Computed values

When interstitial W in monoclinic HfO2 (P21/c) (charge +3, spin 1/2, about C1 symmetry, nucleus: O with 1 W at 2.03 Å and 3 Hf at 2.14 to 2.22 Å, 2.03 Å from the atom with the most spin) is calculated with DD-PBE0 on HSE06 geometries, the isotropic ¹⁷O hyperfine coupling a is -0.03 MHz, the axial ¹⁷O hyperfine coupling b (A∥ = a + 2b) is -4.53 MHz, the quadrupole coupling eQVzz/h of ¹⁷O is -2.55 MHz and the net spin on the atom (in its Voronoi cell) is 0.036 electrons.
When the reaction Ni(iPr-amd)2* → Ni(CH3CH(CH3)NC(CH3)NC(CH3)CH3)(iPr-amd)* + H* on Al/Ni-terminated NiAl(110) precovered with 21.9 Ni per nm² (1.64 nm² cell, iPr-amd: N,N'-diisopropylacetamidinate) is calculated with RPBE//rev-vdW-DF2 (remark: the barrier may be far too high, as the path may not begin at the reactant's lowest pose; the surface itself rearranges), the energy of the transition state relative to the gas-phase reactant is 1.17 eV.
When the reaction (Cp)* → cyclo[CCHCHCHCH]* + H* on Mo(110) is calculated with optB88-vdW//rev-vdW-DF2 (remark: the same calculation in rev-vdW-DF2 missed its lab check), the activation barrier from the adsorbed reactant is 0.80 eV.
We ran rev-vdW-DF2 on the reaction Ti(N(CH3)2)Cl* → Ti(N(CH3)2)* + Cl* on Si-terminated C54-TiSi2(111) (remark: this method puts whole depositions too far uphill) and found that its reaction energy (each species adsorbed separately) is 0.64 eV.